{"formula": "ordered Cs0.5Rb0.5KSe", "sg": "P4mm, No. 99", "xc": "LDA", "remark": "without LO-TO splitting", "maximum zone-center phonon frequency (no LO-TO splitting) [cm⁻¹]": 167}
{"formula": "Ti2NbZn", "sg": "Fm-3m, No. 225", "xc": "LDA", "enthalpy of formation [eV atom⁻¹]": -0.08}